Computed values

Ge$_{3}$ZrPtS$_{7}$ [I4mm]; r2SCAN (remark: doubtful: the average over energy may be far from the value at the Fermi level itself, and can even change the other way); DOS within ~0.4 eV of E$_{F}$: 0.214 states/eV per atom
19H-carborundum, (0001) biaxial strain, ε$_{∥}$ = +2.4%, ε$_{⊥}$ = 0; PBE; average nearest-neighbor distance: 1.911 angstrom; shortest Si–X distance (X in the first shell): 1.908 angstrom; longest Si–neighbour distance in the first coordination sphere: 1.933 angstrom